First-principles data

Crystal; Space group; Case; Functional; Remark; Lowest stable charge state [e]
polar orthorhombic HfO2; Pca2_1, No. 29; complex formed by fluorine replacing oxygen and zirconium replacing hafnium; HSE06 hybrid DFT; "some electrons of F_O–Zr_Hf(-3) may be the host's own; shallow levels aren't counted"; -3